formula; symmetry; functional; remark; mixing enthalpy with respect to P21/m V2O5 and P21/m Nb2O5 [meV/atom]
Nb3VO10; #6; MS1; doubtful: it includes the strain energy of another functional's geometry; 24.62